Simulation summary

At the transition-state theory on r2SCAN+rVV10 level, the reaction O-H* + HfCl4 → O-HfCl3* + HCl at a full inhibitor layer of 1,2,4-triazole (bound by triazole + OH* → C2H2N3* + H2O; 3.4 per nm²), less one molecule per cell, on a-SiO2 (4.1 OH/nm²) (A = 1.45 nm², P = 10 Pa) (remark: not checked against measurements; one patch of a glass that a learned potential made; the slab has a lower form; with estimated vibrations) shows a log10 of the net rate per site in s⁻¹ at 150 °C, ignoring competing reactions of 3.7, a log10 of the net rate per site in s⁻¹ at 250 °C, ignoring competing reactions of 4.1 and a log10 of the net rate per site in s⁻¹ at 350 °C, ignoring competing reactions of 4.1.
According to transition-state theory on optB88-vdW//r2SCAN+rVV10, the reaction CoCp(CO)2 → C7H4CoO2* + H* (by C-H scission; CoCp(CO)2 = dicarbonyl(cyclopentadienyl)cobalt) on W(110) (clean surface) (A = 1.13 nm², P = 10 Pa) (remark: r2SCAN+rVV10 missed its lab check on sticking probabilities; assumes that the H is carried off; the adsorbed molecule has a nearly broken bond; with estimated vibrations) has a log10 of the net rate per site in s⁻¹ at 150 °C, ignoring competing reactions of 1.2, a log10 of the net rate per site in s⁻¹ at 250 °C, ignoring competing reactions of 3.5, a log10 of the net rate per site in s⁻¹ at 350 °C, ignoring competing reactions of 4.2 and a log10 of the net rate per site in s⁻¹ at 450 °C, ignoring competing reactions of 4.2.
According to transition-state theory on rev-vdW-DF2//r2SCAN+rVV10, the reaction N-H* + Hf(NO3)4 → N-Hf(NO3)3* + HNO3 at a full inhibitor layer of acetylacetone (enol) (bound by Hacac + NH2* → C5H7O2* + NH3; 3.4 per nm²) on a-Si3N4 slab terminated by NH2 (4.3 nm⁻²) and NH (4.3 nm⁻²) (A = 1.16 nm², P = 10 Pa) (remark: not checked against measurements; from a constrained structure, not a true saddle; its edge-sharing tetrahedra may be unusually reactive; one patch of a glass that a learned potential made; the final products' energy is unknown; the slab has a lower form; with estimated vibrations) has a log10 of the net rate per site in s⁻¹ at 150 °C, ignoring competing reactions of -51.3, a log10 of the net rate per site in s⁻¹ at 250 °C, ignoring competing reactions of -42.1 and a log10 of the net rate per site in s⁻¹ at 350 °C, ignoring competing reactions of -35.9.
At the transition-state theory on r2SCAN+rVV10 level, the reaction Mo(NtBu)2(NMe2)2 → Mo(NtBu)(NMe2)2* + NtBu* (Mo(NtBu)2(NMe2)2 = bis(tert-butylimido)bis(dimethylamido)molybdenum) at a full inhibitor layer of aniline (bound by aniline → C6H6N* + ½ H2; 2.6 per nm²), less one molecule per cell, on Mo(110) (clean surface) (A = 1.54 nm², P = 10 Pa) (remark: not checked against measurements; the product can fall back, so it assumes a further step that takes 1 s; with estimated vibrations) shows a log10 of the net rate per site in s⁻¹ at 150 °C, ignoring competing reactions of -23.3, a log10 of the net rate per site in s⁻¹ at 250 °C, ignoring competing reactions of -22.5 and a log10 of the net rate per site in s⁻¹ at 350 °C, ignoring competing reactions of -22.0.
According to transition-state theory on r2SCAN+rVV10, the reaction Ru(EtCp)2 → C14H17Ru* + H* (by C-H scission; Ru(EtCp)2 = bis(ethylcyclopentadienyl)ruthenium) at a full inhibitor layer of trichloro(propyl)silane (bound by Si(nPr)Cl3 → SiC3H7Cl* + 2 Cl*; 1.3 per nm²) on Ru(0001) (clean surface) (A = 1.57 nm², P = 10 Pa) (remark: not checked against measurements; from a constrained structure, not a true saddle; the inhibitors move aside, over an unknown barrier; with estimated vibrations) has a log10 of the net rate per site in s⁻¹ at 150 °C, ignoring competing reactions of 3.4, a log10 of the net rate per site in s⁻¹ at 250 °C, ignoring competing reactions of 4.1 and a log10 of the net rate per site in s⁻¹ at 350 °C, ignoring competing reactions of 4.1.
According to transition-state theory on ωB97M-V//r2SCAN+rVV10, the reaction Si3H8 → SiH(SiH3)2* + H* on a-Al2O3 (7.2 OH/nm²) (A = 1.11 nm², P = 10 Pa) (remark: r2SCAN+rVV10 missed its lab check on sticking probabilities; a higher saddle may lie on the way; a product has no bond to the surface, and might desorb; includes a surface proton's move; one patch of a glass that a learned potential made; the product can fall back, so it assumes a further step that takes 1 s; the slab has a lower form; with estimated vibrations) has a log10 of the net rate per site in s⁻¹ at 150 °C, ignoring competing reactions of -11.9, a log10 of the net rate per site in s⁻¹ at 250 °C, ignoring competing reactions of -12.5, a log10 of the net rate per site in s⁻¹ at 350 °C, ignoring competing reactions of -12.8 and a log10 of the net rate per site in s⁻¹ at 450 °C, ignoring competing reactions of -13.1.
At the transition-state theory on ωB97M-V//r2SCAN+rVV10 level, the reaction [C2H3O2]* + HfCp2Cl2 → Cl* + [C2H3O2]Hf(C5H5)2Cl* (HfCp2Cl2 = dichlorobis(cyclopentadienyl)hafnium) at a full inhibitor layer of acetic acid (bound by AcOH + OH* → C2H3O2* + H2O; 6.7 per nm²), less one molecule per cell, on a-HfO2 (6.7 OH/nm²) (A = 1.19 nm², P = 10 Pa) (remark: not checked against measurements; an unconfirmed saddle; one patch of a glass that a learned potential made; the product can fall back, so it assumes a further step that takes 1 s; with estimated vibrations) shows a log10 of the net rate per site in s⁻¹ at 150 °C, ignoring competing reactions of -14.1, a log10 of the net rate per site in s⁻¹ at 250 °C, ignoring competing reactions of -14.0 and a log10 of the net rate per site in s⁻¹ at 350 °C, ignoring competing reactions of -13.9.
According to transition-state theory on rev-vdW-DF2//r2SCAN+rVV10, the reaction O-H* + Ru(tmm)(CO)3 → O-Ru(CO)3(tmm·H)* (Ru(tmm)(CO)3 = tricarbonyl(trimethylenemethane)ruthenium) at a full inhibitor layer of trimethoxy(propyl)silane (bound by Si(nPr)(OMe)3 + H* → SiC5H13O2* + CH4O; 1.8 per nm²) on O-terminated TiN(111) with 1 ML O on the sites of the next N layer and H on 1/3 of the O atoms (A = 1.62 nm², P = 10 Pa) (remark: not checked against measurements; from a constrained structure, not a true saddle; the product can fall back, so it assumes a further step that takes 1 s; with estimated vibrations) has a log10 of the net rate per site in s⁻¹ at 150 °C, ignoring competing reactions of -27.0, a log10 of the net rate per site in s⁻¹ at 250 °C, ignoring competing reactions of -24.5 and a log10 of the net rate per site in s⁻¹ at 350 °C, ignoring competing reactions of -22.8.
At the transition-state theory on HSE06-D3(BJ)//r2SCAN+rVV10 level, the reaction PH2(tBu) → PH(tBu)* + H* (opening one of the surface's Si-Si bonds; PH2(tBu) = (tert-butyl)phosphine) on H-terminated Si(110) (one H per top-layer Si atom) (A = 1.25 nm², P = 10 Pa) (remark: r2SCAN+rVV10 missed its lab check on sticking probabilities; the product can fall back, so it assumes a further step that takes 1 s) shows a log10 of the net rate per site in s⁻¹ at 150 °C, ignoring competing reactions of -14.3, a log10 of the net rate per site in s⁻¹ at 250 °C, ignoring competing reactions of -13.9, a log10 of the net rate per site in s⁻¹ at 350 °C, ignoring competing reactions of -13.7 and a log10 of the net rate per site in s⁻¹ at 450 °C, ignoring competing reactions of -13.6.
According to transition-state theory on r2SCAN+rVV10, the reaction Ru(tmm)(CO)3 → Ru(tmm)(CO)2* + CO (Ru(tmm)(CO)3 = tricarbonyl(trimethylenemethane)ruthenium) at a full inhibitor layer of (dimethylamino)trimethylsilane (bound by SiMe3(NMe2) + H* → SiC3H9* + C2H7N; 3.4 per nm²), less one molecule per cell, on amorphous TiO2 with 4.1 OH per nm² (1.46 nm² cell, gas at 10 Pa) (remark: not checked against measurements; one patch of a glass that a learned potential made; with estimated vibrations) has a log10 of the net rate per site in s⁻¹ at 150 °C, ignoring competing reactions of -14.6, a log10 of the net rate per site in s⁻¹ at 250 °C, ignoring competing reactions of -12.0 and a log10 of the net rate per site in s⁻¹ at 350 °C, ignoring competing reactions of -10.2.
At the transition-state theory on rev-vdW-DF2//r2SCAN+rVV10 level, the reaction Ta(NMe2)5 → Ta(NMe2)4* + NMe2* (Ta(NMe2)5 = pentakis(dimethylamido)tantalum) at a full inhibitor layer of butanethiol (bound by BuSH → C4H9S* + ½ H2; 6.1 per nm²), less one molecule per cell, on Cu(111) (clean surface) (A = 1.48 nm², P = 10 Pa) (remark: not checked against measurements; a product has no bond to the surface, and might desorb; a surface atom is drawn up, over an unknown barrier; an unconfirmed saddle; the product can fall back, so it assumes a further step that takes 1 s; with estimated vibrations) shows a log10 of the net rate per site in s⁻¹ at 150 °C, ignoring competing reactions of -36.8, a log10 of the net rate per site in s⁻¹ at 250 °C, ignoring competing reactions of -32.7 and a log10 of the net rate per site in s⁻¹ at 350 °C, ignoring competing reactions of -29.8.